Relaxed structures from a DFT study of the reaction AlH3(N(CH3)3)* → AlH2(N(CH3)3)* + H* on Al/Ni-terminated NiAl(110) precovered with 3.7 (Cp) per nm²

They can include metastable forms and reference structures, such as a clean host or a free molecule. Learned potentials proposed many of the starting structures, and made any amorphous part.

A slab (Al56C30H30Ni56), relaxed in rev-vdW-DF2 with the first 56 atoms held:
172
Lattice="14.112 0 0 -4.704 11.6418 0 0 0 25" pbc="T T F"
Ni 0 0 6
Ni 7.056 0 6
Al 4.704 0.832 6
Al 11.76 0.832 6
Ni 2.352 1.663 6
Ni 9.408 1.663 6
Al 0 2.495 6
Al 7.056 2.495 6
Ni 4.704 3.326 6
Ni 11.76 3.326 6
Al 2.352 4.158 6
Al 9.408 4.158 6
Ni 0 4.989 6
Ni 7.056 4.989 6
Al -2.352 5.821 6
Al 4.704 5.821 6
Ni 2.352 6.652 6
Ni 9.408 6.652 6
Al 0 7.484 6
Al 7.056 7.484 6
Ni -2.352 8.316 6
Ni 4.704 8.316 6
Al 2.352 9.147 6
Al 9.408 9.147 6
Ni 0 9.979 6
Ni 7.056 9.979 6
Al -2.352 10.81 6
Al 4.704 10.81 6
Ni 3.528 0 8.037
Ni 10.584 0 8.037
Al 1.176 0.832 8.037
Al 8.232 0.832 8.037
Ni 5.88 1.663 8.037
Ni 12.936 1.663 8.037
Al 3.528 2.495 8.037
Al 10.584 2.495 8.037
Ni 1.176 3.326 8.037
Ni 8.232 3.326 8.037
Al -1.176 4.158 8.037
Al 5.88 4.158 8.037
Ni 3.528 4.989 8.037
Ni 10.584 4.989 8.037
Al 1.176 5.821 8.037
Al 8.232 5.821 8.037
Ni -1.176 6.652 8.037
Ni 5.88 6.652 8.037
Al 3.528 7.484 8.037
Al 10.584 7.484 8.037
Ni 1.176 8.316 8.037
Ni 8.232 8.316 8.037
Al -1.176 9.147 8.037
Al 5.88 9.147 8.037
Ni -3.528 9.979 8.037
Ni 3.528 9.979 8.037
Al 1.176 10.81 8.037
Al 8.232 10.81 8.037
Al 11.772 0.841 10.014
Ni 2.36 1.643 10.016
Al 0.024 2.495 10.037
Al 2.358 4.141 10.012
Al 9.448 4.165 10.044
Ni 0.014 4.991 10.032
Ni 2.354 6.633 10.024
Al 0.009 7.482 10.014
Al 7.049 7.459 10.04
Al 9.44 9.164 10.04
Al 4.728 0.817 10.056
Ni 9.389 1.651 10.055
Al 7.033 2.445 10.057
Ni 4.717 3.301 10.101
Ni 7.064 4.971 10.073
Al -2.354 5.827 10.05
Al 4.716 5.797 10.069
Ni 9.415 6.632 10.053
Ni 4.711 8.278 10.15
Ni -2.316 8.357 10.106
Al 2.361 9.126 10.057
Ni -0.026 9.954 10.065
Ni 7.072 9.978 10.064
Al -2.373 10.805 10.057
Al 4.692 10.763 10.072
Ni 2.373 11.605 10.144
Ni 9.406 11.639 10.082
Ni 11.785 3.343 10.153
Ni 10.627 0.014 11.896
Ni 12.951 1.689 11.925
Ni 1.217 3.331 11.949
Ni 8.252 3.313 11.86
Ni 3.477 4.923 11.939
Ni -1.126 6.678 11.9
Ni 1.127 8.277 11.942
Ni 8.254 8.317 11.881
Ni -1.19 11.601 11.922
Ni 5.895 6.646 12.009
Ni 3.474 9.926 12.047
Ni -3.517 9.999 12.038
Ni 5.855 1.631 12.075
Al 3.486 2.447 12.135
Al 10.591 2.45 12.143
Ni 10.632 5.002 12.077
Al 10.597 7.486 12.075
Al 1.168 0.87 12.226
Al 5.913 4.144 12.185
Al -1.076 4.177 12.169
Al 1.195 5.813 12.168
Al 8.248 5.799 12.184
Al 3.503 7.421 12.194
Al 5.904 9.15 12.208
Al 1.126 10.777 12.153
Al 8.269 0.801 12.251
Al 8.224 10.854 12.25
Al -1.159 9.078 12.566
H 5.754 6.839 13.767
H -3.426 9.704 13.828
H 3.301 10.096 13.827
H 5.791 2.07 13.897
C 6.403 5.918 13.924
C 4.018 9.228 13.987
C -4.06 10.606 14.047
C 6.4 1.155 14.11
C 11.119 4.851 14.207
C 10.352 3.647 14.301
H 8.352 2.194 14.383
H 9.273 3.656 14.404
C -1.609 4.467 14.386
H 4.73 4.513 14.427
H 8.142 9.492 14.437
H 5.839 10.471 14.403
C 7.8 1.266 14.49
C 11.235 2.548 14.494
C 12.56 3.069 14.539
C 5.801 4.726 14.489
H 10.741 5.836 14.475
H 8.289 6.977 14.522
C 5.348 9.502 14.508
H -0.799 5.167 14.581
C 7.688 6.067 14.567
H 2.543 7.647 14.618
C 8.705 10.42 14.551
C 1.177 0.115 14.727
H 2.21 0.457 14.67
H 10.953 1.515 14.688
H -0.65 2.485 14.686
C 3.554 8.047 14.672
C -1.218 9.11 14.748
H 1.035 9.064 14.829
H -1.416 10.184 14.835
C 5.86 0.077 14.872
H 0.11 11.426 14.871
C 0.097 8.585 15.09
C -2.167 8.196 15.378
H -3.246 8.345 15.433
C 8.047 0.302 15.495
C 6.679 4.223 15.48
C 7.813 5.041 15.533
C 5.624 8.546 15.511
C 8.47 11.412 15.529
C 0.208 0.575 15.635
C 4.54 7.66 15.602
C 2.164 11.216 15.716
C -0.058 7.411 15.8
H 8.993 0.147 16.012
C -1.46 7.186 15.999
H 6.489 3.357 16.112
H 6.531 8.499 16.113
H 7.563 11.513 16.124
H 8.648 4.924 16.223
H 0.746 6.769 16.163
H 0.337 1.408 16.324
H 4.476 6.804 16.272
H 2.049 10.395 16.422
H -1.889 6.356 16.558
